We ran r2SCAN meta-GGA on NiBC<sub>3</sub>N<sub>3</sub> [Imma] and found that its volume per atom is 10.8 Å³/atom.
We ran r2SCAN meta-GGA on YFe<sub>6</sub>Ge<sub>6</sub> [P6/mmm] and found that its crystal density is 7.68 g/cm^3, its E<sub>hull</sub> (compound itself excluded from the hull) is 4 meV atom⁻¹, its cohesive energy is 4.47 eV/atom and its density of states at the Fermi energy is 0.41 per eV per atom.
We ran a study of an altermagnet's splitting in HSE06 (with r2SCAN's k-mesh correction) on CoGeSe<sub>3</sub> [P4<sub>2</sub>/mcm] and found that its average altermagnetic spin splitting (HSE06) is 0.067 eV.
We ran the Bethe-Salpeter equation (on r2SCAN's bands) on TiO<sub>2</sub> [Pbcn] and found that its Bethe-Salpeter binding energy E<sub>b</sub> of the first singlet exciton is 0.348 eV, its energy offset ΔE of the lowest optically bright exciton from the lowest singlet state is 199 meV, its offset above S<sub>1</sub> of the lowest singlet exciton that is not optically dark is 166 meV, its first bright exciton's total oscillator strength is 0.57 per nm³, its oscillator strength of the first bright exciton along its strongest polarization direction is 1.7 per nm³ and its exciton singlet–triplet splitting is 24.4 meV. Experiment gives TiO2 (rutile, P42/mnm) an exciton binding energy of 4 meV (1.6 K, approximate, 1s exciton peak below main edge, wavelength-modulated optical absorption).
We ran DFT (PBE) on Sr<sub>2</sub>SiSe<sub>4</sub> [P2<sub>1</sub>/m] and found that its magnetic moment is 0.00 μ_B/atom.
We ran r2SCAN meta-GGA on Sr<sub>2</sub>MnPdSi [Cmcm] and found that its crystal density is 4.84 g/cm^3, its cohesive energy is 3.63 eV/atom and its density of states at the Fermi energy is 0.24 per eV per atom.
When Os3As4Te2 [Pnnm] is calculated with HSE06 hybrid DFT, the theoretical band-gap energy is 1.23 eV.
We ran r2SCAN+rVV10 on BaRuP [P2<sub>1</sub>3] and found that its crystal density is 6.56 g/cm^3, its E<sub>hull</sub> (compound itself excluded from the hull) is 247 meV atom⁻¹, its cohesive energy is 4.88 eV/atom and its density of states at the Fermi energy is 0.92 per eV per atom.